First-principles data

La16As2O16Te3Se2 in C2/m
functional: r2SCAN+rVV10
modulus of rigidity (G): 45 GPa
elastic modulus: 115 GPa